Simulation summary

O vacancy with added 2 H near the interface of orthorhombic Hf0.5Zr0.5O2(100) on amorphous SiO2, d = 0.3 Å from interface 1, in the o-Hf0.5Zr0.5O2 region by hybrid DFT (HSE06) (remark: one site in one model; the passivant doesn't stay bonded at the defect; this method missed its lab check) → trap energy above the o-Hf0.5Zr0.5O2 valence band maximum, +4/+2 transition 2.81 eV